First-principles data

tantalum cobalt boride TaCo2B4 (Immm) / PBEsol / Debye temperature from elastic wave velocities: 750.7 K
scandium indium gallium nitride Sc5InGaN7 (R3m) / PBEsol / Debye temperature from elastic wave velocities: 708.9 K